Within PBEsol on HSE06 geometries, the Ag–H complex (Ag$_\text{Si}$–H$_\text{i}$) in diamond cubic elemental silicon (charge -1, spin 1/2, about Cs symmetry, nucleus: Ag with 1 H at 1.76 Å and 4 Si at 2.36 to 2.79 Å, part of the defect, 2.45 Å from the atom with the most spin) (remark: transition-metal guests' couplings missed their lab check; not fully relaxed; the orbital term is left out, and may be large) is found to have an isotropic hyperfine coupling constant of ¹⁰⁷Ag of 5.41 MHz and a (A$_{∥}$ − A$_{iso}$)/2 for ¹⁰⁷Ag of -13.7 MHz.

Ag at the Ga position (Ag$_\text{Ga}$) in indium gallium zinc oxide (P2/m) (Ga and Zn ordered in rows, charge -1, spin 1/2, about Cs symmetry, nucleus: Ag with 5 O at 2.09 to 2.23 Å, part of the defect and with the most spin) was studied in DD-PBE0 on HSE06 geometries (remark: transition-metal guests' couplings missed their lab check; the orbital term is left out, and may be large), where its isotropic hyperfine coupling constant of ¹⁰⁷Ag equals 88.4 MHz and its (A$_{∥}$ − A$_{iso}$)/2 for ¹⁰⁷Ag equals -36.3 MHz.

Ag on Zn's site in wurtzite ZnO (P63mc) (charge 0, spin 1/2, about C3v symmetry, nucleus: Ag with 4 O at 2.08 to 2.21 Å, part of the defect and with the most spin) was studied in HSE06 (remark: transition-metal guests' couplings missed their lab check; the orbital term is left out, and may be large), where its isotropic hyperfine coupling constant of ¹⁰⁷Ag equals 103 MHz and its (A$_{∥}$ − A$_{iso}$)/2 for ¹⁰⁷Ag equals -33.9 MHz.

Ag on Si's site in alpha-quartz SiO2 (P3221) (charge -2, spin 1/2, about C2 symmetry, nucleus: Ag with 4 O at 1.98 to 2.19 Å, part of the defect and with the most spin) was studied in DD-PBE0 on HSE06 geometries (remark: transition-metal guests' couplings missed their lab check; the orbital term is left out, and may be large), where its isotropic hyperfine coupling constant of ¹⁰⁷Ag equals -9.82 MHz and its (A$_{∥}$ − A$_{iso}$)/2 for ¹⁰⁷Ag equals -43.9 MHz.